Calculated properties

Calculations on LaPt2Ga (Pnma) with r2SCAN yield a V/N of 19.8 Å³/atom. With r2SCAN+rVV10, we obtain for hexagonal Nb₃TaTe₈ (P6̄m2) an average volume of tantalum atoms by Bader partitioning of 16.2 Å^3, an average volume of niobium atoms by Bader partitioning of 16.0 Å^3 and an average volume of tellurium atoms by Bader partitioning of 33.2 Å^3. With r2SCAN shifted to the HSE06 gap, we obtain for Cs2LiCrH6 (P-3m1) a photon energy at which the direct absorption coefficient reaches 1 μm⁻¹ of 5.48 eV, a computed absorption onset energy minus bandgap of 0.69 eV, a photon energy at which the direct absorption coefficient reaches 10 μm⁻¹ of 5.73 eV, a coefficient of direct absorption for 589 nm light of 0.00 per μm and an ideal solar cell efficiency for a 0.5 μm thick absorber with direct absorption only of 0.0 %. With r2SCAN, we obtain for BaPaMoO6 (P-31c) a convex hull distance ΔE_hull of 131 meV per atom, a crystal binding energy relative to isolated atoms of 6.49 eV atom⁻¹, a density ρ of 6.10 g/cm^3 and a formation energy with SOC of -3.049 eV atom⁻¹. With r2SCAN, we obtain for tetragonal Pd₃ScCa₂ (P4/mmm) an intraband plasma frequency of 5.01 eV, an rms Fermi velocity ⟨v_F²⟩^(1/2) of 6.15 ×10⁵ m/s, a ρ·λ of 13.5 ×10⁻¹⁶ Ω m², a lowest plasma frequency ωp of 4.96 eV, a largest principal plasma frequency of 5.03 eV and a product of resistivity and electron mean free path along the most favourable axis of 13.2 ×10⁻¹⁶ Ω m². Calculations on tetragonal MgCuF₄ (I4/mcm) with r2SCAN+U yield an abs(CQ) for Mg of 2.55 MHz, a position of the highest-frequency peak in the magnesium NQR spectrum of 0.764 MHz, an electric field gradient Vzz at F of 6.51 ×10²¹ V/m² and a ηQ(F) of 0.77. With r2SCAN+U shifted to the HSE06 gap, we obtain for trigonal UMgRbCl₆ (P3̄1c) a photon energy at which the direct absorption coefficient reaches 1 μm⁻¹ of 3.21 eV, a computed absorption onset energy minus bandgap of 0.00 eV, a photon energy at which the direct absorption coefficient reaches 10 μm⁻¹ of 3.53 eV, a coefficient of direct absorption for 589 nm light of 0.00 per μm and an ideal solar cell efficiency for a 0.5 μm thick absorber with direct absorption only of 2.7 %. Calculations on Y2Pt3GaGe4 (P-4m2) with r2SCAN yield an electric field gradient Vzz at Y of 5.01 ×10²¹ V/m², a ηQ(Y) of 0.04, an electric field gradient Vzz at Ga of -5.01 ×10²¹ V/m², a ηQ(Ga) of 0.00, an abs(CQ) for Ga of 20.7 MHz and a position of the highest-frequency peak in the gallium NQR spectrum of 10.4 MHz. With HSE06, we obtain for rhombohedral SnU₃Cs₃S₈ (R3̄m) a computed Eg (direct) of 0.88 eV. With r2SCAN, we obtain for hexagonal SnPtGd (P6̄2m) (remark: metallic, and in good metals electrons carry most of the heat) a B/G ratio of 2.05, a longitudinal acoustic velocity of 4.02 km s⁻¹, a shear sound velocity of 2.18 km s⁻¹, a mean sound velocity vm of 2.44 km s⁻¹, a TD of 259 K and a glass limit of κ_lat of 0.59 W/mK. Calculations on rhombohedral In₄MgSc₂Y (R3̄m) with r2SCAN yield a V/N of 23.6 Å³/atom. Calculations on triclinic Nb₅O₉ (P1̄) with r2SCAN yield a bulk elastic modulus of 194 GPa. With r2SCAN, we obtain for tetragonal Ga₂RhCoFe₂Ti₂ (P4̄m2) a density of states at the Fermi level of 0.057 per eV per atom. With r2SCAN, we obtain for tetragonal RuYLa₂Ba (P4/mmm) an electric field gradient Vzz at Ba of 2.77 ×10²¹ V/m², a ηQ(Ba) of 0.00, an abs(CQ) for Ba of 15.8 MHz, a position of the highest-frequency peak in the barium NQR spectrum of 7.89 MHz, an electric field gradient Vzz at La of -2.90 ×10²¹ V/m² and a ηQ(La) of 0.84. Calculations on tetragonal Zn₄AgBa₂Ge₃ (P4̄m2) with r2SCAN yield an electric field gradient Vzz at Ba of 3.67 ×10²¹ V/m², a ηQ(Ba) of 0.43, an abs(CQ) for Ba of 21.0 MHz, a position of the highest-frequency peak in the barium NQR spectrum of 10.8 MHz, an electric field gradient Vzz at Ag of 8.87 ×10²¹ V/m² and a ηQ(Ag) of 0.00. With r2SCAN, we obtain for tetragonal Sn₄RhSc (I4/mcm) a 3d orbital population per Sc atom (occupied states) of 1.9, a centre of gravity of the occupied Sc 3d states with respect to the Fermi energy of -1.86 eV, a 4d orbital population per Rh atom (occupied states) of 8.5, a centre of gravity of the occupied Rh 4d states with respect to the Fermi energy of -2.52 eV, a 5s orbital population per Sn atom (occupied states) of 1.5 and a centre of gravity of the occupied Sn 5s states with respect to the Fermi energy of -7.21 eV. With r2SCAN, we obtain for LaYMgAg (F-43m) a 5d-projected local density of states at the Fermi level per eV per lanthanum atom of 1.76, a 4f-projected local density of states at the Fermi level per eV per lanthanum atom of 0.12, a 4d-projected local density of states at the Fermi level per eV per yttrium atom of 1.39 and a 4d-projected local density of states at the Fermi level per eV per silver atom of 0.14. With r2SCAN, we obtain for tetragonal GaPd₇Ca₂P₃ (I4̄m2) an unscreened Drude plasma energy of 3.63 eV, a smallest eigenvalue of the unscreened plasma frequency tensor of 1.75 eV, a lowest plasmon frequency of 14.24 eV, a localized surface plasmon resonance quality factor −ε1/ε2 at 633 nm of 0.06, a solar energy absorption of an opaque layer of 43 % and a visible light transmittance of a 10 nm film of 30 %. With r2SCAN, we obtain for orthorhombic Mg₄La₃Sr (Pmmm) a stiffness coefficient c44 of 9.6 GPa, a stiffness coefficient c55 of 32.2 GPa and a stiffness coefficient c66 of 32.7 GPa. With r2SCAN, we obtain for tetragonal RhRuCaC₂ (I4̄m2) a shear modulus G of 43.7 GPa, a Young's modulus (Y) of 117 GPa, a lateral contraction ratio ν of 0.34, a density ρ of 6.34 g/cm^3, a modulus of hydrostatic compression of 112 GPa and a universal anisotropy factor AU of 19. Calculations on BaNiN (Pnma) with r2SCAN yield an intraband plasma frequency of 0.44 eV, an rms Fermi velocity ⟨v_F²⟩^(1/2) of 1.16 ×10⁵ m/s, a ρ·λ of 406 ×10⁻¹⁶ Ω m², a lowest plasma frequency ωp of 0.40 eV, a largest principal plasma frequency of 0.52 eV and a product of resistivity and electron mean free path along the most favourable axis of 279 ×10⁻¹⁶ Ω m². With r2SCAN, we obtain for orthorhombic V₂P (Pnma) a 450 nm reflectance of 55 %, a 550 nm reflectance of 55 %, a 633 nm reflectance of 58 % and a 650 nm reflectance of 58 %. With r2SCAN+rVV10, we obtain for Sr3Au4Bi4 (Immm) a 5d orbital population per Au atom (occupied states) of 9.8, a centre of gravity of the occupied Au 5d states with respect to the Fermi energy of -4.62 eV, a 6s orbital population per Bi atom (occupied states) of 1.9, a centre of gravity of the occupied Bi 6s states with respect to the Fermi energy of -11.01 eV, a 6p orbital population per Bi atom (occupied states) of 3.9 and a centre of gravity of the occupied Bi 6p states with respect to the Fermi energy of -2.84 eV. Calculations on cubic CuFe₄Hf (F4̄3m) with r2SCAN yield a density of states at the Fermi level of 0.38 per eV per atom.